methylated amorphous SiO<sub>2</sub> as a model for SiOCH, with 2.8 Si–CH<sub>3</sub> nm⁻² and 1.4 OH nm⁻², H2 adsorbed on a full inhibitor layer of bis(dimethylamino)dimethylsilane (bound by SiMe2(NMe2)2 + H* → SiC4H12N* + C2H7N; 0.7 per nm²), 1.45 nm² cell | r2SCAN+rVV10 (remark: one patch of a glass that a learned potential made; the slab may have a lower form) | shortest distance from the molecule's H to the surface's O 2.84 Å | Bader net charge of the adsorbate 0.00 e